MgHfPtZn (110) surface (space group F-43m), d_slab = 6.8 Å; r2SCAN+D3(BJ)+SOC (remark: doubtful: it includes the strain energy of another functional's geometry); surface formation energy 1.84 J/m^2
Sc2VO5 (space group I-4); PBE0; calculated gap between the highest occupied and lowest unoccupied levels 1.136 eV; highest spin magnetic moment among all atomic sites 1.023 μB
Y6ScInN8 (space group P2/m), neutral Y-site vacancy (V_Y) (site 4 of 4), 32-atom supercell, referenced to the pure elements; HSE06 (remark: doubtful: it includes the strain energy of another functional's geometry); energy of formation 10.40 eV
pyrite-type cobalt phosphosulfide, substitutional As on the S site (As_S), site fraction 1/8; r2SCAN; unit cell dimension a 5.427 Å; mean distance between the dopant and its 4 nearest neighbours 2.304 Å; relative change in volume per atom 1.222 %